Simulation summary

Ti_4 on clean monoclinic HfO2(-111), lowest-lying isomer found, unreacted with the support by rev-vdW-DF2 (remark: the same calculation in r2SCAN+rVV10 missed its lab check; rests on an intact structure that is metastable against reacting with the surface) → average adatom–adatom binding energy per atom of the cluster, isolated-adatom reference (positive = attractive) 1.20 eV, binding energy of one atom to the rest of the adsorbed cluster, relative to an isolated adatom (positive if bound) 1.50 eV, ΔE of fission into supported clusters of size 2 and 2 2.47 eV
near-interfacial O_i defect in the SiO2-on-4H-SiC(1-100) structure, bonded to 1 C + 1 Si at q = +2 and to 3 Si at q = -2, 4H-SiC, 1.8 Å from interface 2 by DFT (r2SCAN) (remark: one site in one model; one charge is only metastable; includes a wider rearrangement of the stack; the defect moves or rebonds away from this site; the same calculation in HSE06 missed its lab check) → Et − Ev (+1/0), 4H-SiC -0.83 eV, Et − Ev (0/-1), 4H-SiC 4.46 eV, Et − Ev (0/-2), 4H-SiC 3.13 eV
clean (111) surface of copper, In atom (bonded to 3 Cl, and to 3 Cu of the surface) of intact adsorbed InCl3, 1.14 nm⁻² coverage by r2SCAN ΔSCF on r2SCAN+rVV10 geometries (remark: its lab check passed, but had no case like this; its calibration, in a metal, may not carry over; at best metastable, as a reacted form is lower) → binding energy of the In 3d5/2 photoemission line (zero at the Fermi level, calibrated using one measured line) 444.35 eV
the reactant complex of the gas-phase protolysis MoO2Cl2 + CH3CH2OH → MoO2(CH3CH2O)Cl + HCl, singlet by ωB97X-D3(BJ) → ΔS(298 K, 1 bar) relative to separated reactants -159.7 J/(mol K), Hirshfeld charge of the first reactant fragment -0.15 e
TaP (space group I41md), free-standing 0.57 nm thick (001) film, 4 atomic layers, unlike faces with the top one Ta-terminated, with 9 F atoms/nm² adsorbed in an ordered layer on the top face, 300 K, current along the less conductive in-plane <100> axis by DFT (r2SCAN) (remark: not checked against measurements; for the clean film: magnetic here, unlike the bulk, perhaps spuriously; for the clean film: functionals differ widely on its moments) → ballistic conductance relative to the clean film along the same crystal direction 0.819
Au monomer at an A step (square microfacet) on Zn(0001) by RPBE (remark: the same calculation in r2SCAN+rVV10 missed its lab check on barriers) → energy barrier for adatom hops across the upper terrace 0.125 eV, diffusion barrier for hopping along the lower step edge 0.303 eV, downhill hopping barrier across the step, from the upper edge 0.010 eV, step-edge (Ehrlich–Schwoebel) barrier for interlayer hopping, descent saddle minus terrace saddle -0.157 eV
amorphous Ga-Zn mixed oxide with a molar Ga-to-Zn ratio of 1:5, Ga atom (neighbours O at 1.84, 1.94, 1.95, 1.99 and 2.11 Å; nearest metal Zn at 2.90 Å), defect-free quenched configuration #3 by r2SCAN ΔSCF (remark: not checked against measurements; a learned potential made the glass) → Ga 2p BE shift vs. mean Ga BE of the defect-free film 0.11 eV
vapor-phase ligand metathesis of SiH(OCH3)3 with BH3 giving SiH2(OCH3)2 and BH2OCH3 by PW6B95-D3(BJ)//ωB97X-D3(BJ) (remark: not checked against measurements) → enthalpy barrier at 298 K with respect to the free reactants on the singlet potential energy surface -17.8 kJ/mol
amorphous indium gallium zinc oxide with an atomic ratio of In:Ga:Zn = 3:2:1, O atom (bonded to 2 In, 1 Ga and 1 Zn; 2.96 Å from the defect) at interstitial H (charge -1; as H on metal; nearest metals Ga at 1.6 Å, Ga at 2.9 Å, In at 3.0 Å, Zn at 3.5 Å and Ga at 3.5 Å) by HSE06 on r2SCAN geometries (remark: such values missed their lab check; a learned potential made the glass; usually not the lowest form at this charge) → ¹⁷O C_Q -1.97 MHz
wz-Zn0.67Mg0.33O alloyed with S at an anion fraction of 4.17%, cell relaxed to zero stress, single Zn32Mg16O46S2 SQS, lowest-energy polarization inversion path found with no imposed uniformity, 48 f.u. by HSE06 on r2SCAN+rVV10 geometries → theoretical energy band gap (at the transition state) 3.19 eV
bare GaAs(110), band of the umbrella of CH3 bonded to Si (3 modes per cell) at the reacting site after the step SiMe3(NMe2) → SiMe3* + NMe2*, 1.4 nm² cell by rev-vdW-DF2 (remark: the product may have lower forms) → mean harmonic wavenumber weighted by IR intensity 1212 cm^-1
gaseous PtF(acac), name: (acetylacetonato)fluoroplatinum by PBE0-D3(BJ)//ωB97X-D3(BJ) (remark: not checked against measurements) → vertical ionisation energy (VIE) 8.45 eV, adiabatic ionization energy 8.24 eV, EA (vertical) 1.38 eV, AEA 1.80 eV, anion vertical electron detachment energy (VEDE) 2.45 eV
hydroxylated α-Al2O3(0001) surface with 15.3 bridging OH groups per nm², band of the O-H stretch of hydrogen-bonded OH bonded to two Al (the lower in wavenumber of 2 such; one mode per cell) at the reacting site before the step O-SiMe3* + Al2Me6 → O-Al2Me5* + SiMe4 (earlier: SiMe3(NMe2) binds at O-H and loses NMe2 as HNMe2), simulation cell of 1.4 nm² by DFT-PBEsol → average length of the stretching bonds 0.987 Å
α-quartz SiO2(0001) with a geminal silanol density of 9.7 nm⁻², band of the O-H stretch of hydrogen-bonded OH bonded to Hf and Si (one mode per cell) at the reacting site after the step O-H* + HfCl4 → O-HfCl3* + HCl, simulation cell of 1.4 nm² by r2SCAN+rVV10 (remark: such values missed their lab check in r2SCAN+rVV10; the product may have lower forms; rough for a hydrogen-bonded group) → anharmonic wavenumber estimated from a Morse potential 3011 cm^-1
(110) face of bare tantalum, ordered monolayer of the thiol C7H8S (R-SH → RS* + ½ H2, R = benzyl), areal density 5.21 nm⁻², 2-molecule supercell by BEEF-vdW on rev-vdW-DF2 geometries (remark: this kind of calculation missed its lab check; such changes were mostly too negative) → change in work function after coating (Δφ) -2.07 eV
silicon interfacial diffusion at the coincidence-lattice interface of Cu(111) against N-terminated WC-type TaN(0001), 4:3 heterointerface supercell, azimuthal angle 30°, misfit strain of -0.6% and -0.6% accommodated in TaN by DFT (r2SCAN) (remark: this method missed its lab check; an idealized interface) → substitutional silicon energy relative to the most stable silicon state there 0.00 eV, energy of the Si–vacancy complex on Cu sites above the most stable Si configuration there 0.32 eV
zirconium boride (space group P6/mmm), Cd substitutional on Zr, element-rich limits at μi = μi(pure element) or where a vacancy formation energy reaches zero, other compounds neglected by PBEsol on r2SCAN geometries (remark: not checked against measurements; may not be converged with the cell's size) → defect formation energy of dissolved Cd, Zr-rich chemical potentials, bulk Cd reference 5.67 eV, defect formation energy of dissolved Cd, B-rich chemical potentials, bulk Cd reference 2.42 eV
the gas-phase dissociation SbCl3(PMe3) → SbCl3 + PMe3 by CCSD(T)//ωB97X-D3(BJ) (remark: not checked against measurements) → D_0 0.51 eV
Al(C2H5)Cl2* on Al/Ru-terminated RuAl(110) by optB88-vdW//rev-vdW-DF2 (remark: the same calculation in rev-vdW-DF2 missed its lab check) → Ead (negative = bound) -2.35 eV, formation energy ΔEf with respect to solid aluminum and gaseous CH4, HCl and H2 -3.35 eV
slab model of the orthorhombic Pca21 ZrO2 (010) surface (free-standing, 6 cation layers), polar axis along c, 4 H2O adsorbed on each surface per 27 Å² cell by one-shot HSE06 on r2SCAN+rVV10 orbitals and geometries (remark: this method missed its lab check; some molecules are loosely bound and turn easily; sensitive to the arrangement of H; the k-mesh can miss a band edge) → mean bulk-based ionization potential (IP) of the top and bottom surfaces 8.58 eV
4H-carborundum, complex of N at an interstitial site and a S substitutional on C, at the h site of C, total magnetic moment 1 μ_B for q = 0 and 0 μ_B for q = -1, metastable configuration for q = -1 by DD-r2SCAN (remark: one charge is never the lowest (negative U); such values missed their lab check) → vertical optical ionization energy, electron to the conduction band, initial charge state -1 0.62 eV, vertical emission energy for radiative hole capture at charge state -1 2.88 eV
amorphous In-Ga-Zn oxide (In:Ga:Zn = 1:1:4), O atom (bonded to 1 In and 2 Zn; 3.34 Å from the defect) at an O vacancy holding one H (charge -1; as H on metal; the missing O was bonded to 1 In and 2 Zn; nearest metals Zn at 1.6 Å, Zn at 1.8 Å, In at 1.8 Å, Zn at 2.8 Å and In at 2.9 Å) by DFT (r2SCAN) (remark: such values missed their lab check; a learned potential made the glass; metals trap two of the electrons, and in HSE06 such forms are almost never as stable as charge +1; the sign means little, as η is near 1) → ¹⁷O C_Q 3.31 MHz, η (EFG) 0.93
wurtzite aluminium nitride, complex of an Al-site vacancy and a Sc substitutional on Al, charge -1, spin 1, about Cs symmetry, nucleus: N with 4 Al at 1.88 to 1.90 Å, 2.9 Å from the atom with the most spin, mean of 2 alike by PBEsol on HSE06 geometries → isotropic ¹⁴N hfcc 1.30 MHz, axial part b of the ¹⁴N hyperfine interaction (A∥ = a_iso + 2b) 1.22 MHz, CQ(¹⁴N) -0.03 MHz, net spin within the atom's Voronoi cell 0.044 electrons
reaction AlH3(N(CH3)3)* → AlH3* + N(CH3)3* on Al/Rh-terminated RhAl(110) precovered with 15.8 Al per nm², A = 1.01 nm² by RPBE//rev-vdW-DF2 (remark: the barrier may be too high, as the path starts above the reactants' lowest state; the surface itself rearranges) → apparent activation energy relative to the gas-phase reactant 0.09 eV, transition-state energy relative to that on the clean surface, both referenced to the gas phase 1.52 eV
yttrium (space group P63/mmc), mode I cleavage on (01-12), bulk interplanar distance at the cut d = 1.42 Å by r2SCAN+rVV10 on r2SCAN geometries (remark: not checked against measurements) → relaxed cleavage energy (sum over both faces, 1×1 cell) 2.39 J/m², unrelaxed work of separation (both surfaces combined) 2.51 J/m², maximum traction under rigid separation (estimated at the r2SCAN peak-traction opening) 9.32 GPa
w-ZnO with 8.33% Sc and 4.17% compensating vacancies on the cation sublattice, zero stress, one Zn42Sc4O48 SQS supercell, coherent switching path through the planar layered-hexagonal structure by DFT (LDA) (remark: not checked against measurements) → energy barrier for polarization reversal 65.8 meV per formula unit, ΔE between final and initial polarization states, E_final − E_initial, with dopants kept on their original sites -4.2 meV per formula unit
beta-gallium sesquioxide, complex of a Zn substitutional on Ga and a Li substitutional on Ga, charge 0, spin 1/2, on the Ga site with 4 O at a mean 1.84 Å and the Ga site with 4 O at a mean 1.84 Å, about C1 symmetry, nucleus: Ga with 4 O at 1.82 to 1.87 Å, 1.87 Å from the atom with the most spin by DD-PBE0 on HSE06 geometries → ⁶⁹Ga nuclear quadrupole coupling eQV_zz/h -18.2 MHz, net spin within the atom's Voronoi cell -0.006 electrons
Si–N bond cleavage by H3PO4 together with H3O⁺ in the silicon nitride cluster model Si(NHSiH3)(NH2)2-NHSiH3 in aqueous solution, 3 additional explicit water molecules, 1 M preassociated etchant, associative pathway by ωB97M-V/SMD//B3LYP-D4 (remark: this method missed its lab check) → G(reactant complex) − G(separated reactants) at 25 °C -21.8 kJ/mol, G(TS1) − G(separated reactants) for Si–O formation at 25 °C -12.2 kJ/mol, Gibbs energy change from the separated reactants to the first intermediate (adduct) at 25 °C -80.9 kJ/mol, G(TS2) − G(separated reactants) for H transfer at 25 °C -49.5 kJ/mol, ΔG(separated reactants → adduct Int2) at 25 °C -64.3 kJ/mol, Gibbs energy ΔG of transition state 3 (hydrogen transfer step) with respect to infinitely separated reactants at 25 °C -43.1 kJ/mol
gaseous CoF2(OH), name: difluoro(hydroxo)cobalt by binary-encounter-Bethe (BEB) theory on Hartree-Fock orbitals with an ωB97M-V threshold (remark: not checked against measurements) → kiz (Maxwellian, Te = 2 eV) 1.7e-17 m³/s, kiz (Maxwellian, Te = 3 eV) 2.7e-16 m³/s
gaseous LaCl2(OtBu), name: (tert-butoxo)dichlorolanthanum by binary-encounter-Bethe (BEB) theory on Hartree-Fock orbitals with an ωB97M-V threshold (remark: not checked against measurements) → electron-impact total ionization cross section (TICS) at 70 eV 22.9 Å², electron-impact total ionization cross section (TICS) at 100 eV 22.3 Å², electron-impact total ionization cross section (TICS) at 200 eV 17.7 Å², electron-impact total ionization cross section (TICS) at 500 eV 10.3 Å², electron-impact total ionization cross section (TICS) at 1000 eV 6.26 Å²
rock salt GaN with Zn on 25% of the cation sites and Mo on 8.33% of the cation sites, stress-free, one quasi-random Ga32Zn12Mo4N48 cell by DFT (LDA) (remark: the same calculation in r2SCAN+rVV10 missed its lab check; an electronic state is unsure; a structure has almost no gap, so the k-mesh may be too coarse) → energy above the wurtzite phase 609.8 meV per formula unit
Si-Si bond cleavage in Si(SiH3)2(OH)-SiH3 (a cluster model of silicon) by NH3 in aqueous solution, 1 M etchant plus 3 more explicit water molecules, associative channel, second alternative to the lowest channel identified by PBE0-D3(BJ)/SMD//B3LYP-D4 (remark: this method missed its lab check; rough, as a constrained structure stands in for a saddle) → maximum Gibbs energy rise from the reactants or any minimum to a later transition state at 25 °C 121.0 kJ/mol